First-principles data

At the DFT-r2SCAN level, NaHf2PS2 (space group P-3m1) shows a V/N of 19.0 Å³ per atom. At the DFT-r2SCAN level, hexagonal Al2CaH2 (space group P6/mmm) shows a V/N of 14.0 Å³ per atom.